With HSE06, we obtain for neutral chromium on the cobalt site (CrCo) in CoCr$_3$Nb$_2$ [R-3m] (supercell size: 24 atoms, reference: pure elements) (remark: doubtful: it includes the strain energy of another functional's geometry) an E$_f$ of 0.40 eV.
Calculations on CdBr2 [R-3m] with MVS yield an effective mass of electrons of 0.34 m_e.